Calculated properties

| Compound | System | Theory | Remark | Segregation energy from the same defect in bulk RhAl (negative if bound) [eV] |
|---|---|---|---|---|
| diffusion of the Rh vacancy along the coincidence interface of RhAl(110) with O-terminated α-quartz SiO2(0001) | commensurate 10:6 interface supercell, rotated 0°, SiO2 strained 0.9%/-1.1% | RPBE | the same calculation in r2SCAN missed its lab check; an idealized interface; metastable, as the host can rebuild around the defect | -1.65 |
| diffusion of the Rh self-interstitial along the Σ3 (112)[1-10] symmetric tilt grain boundary in CsCl-type RhAl | - | r²SCAN | not checked against measurements | -2.70 |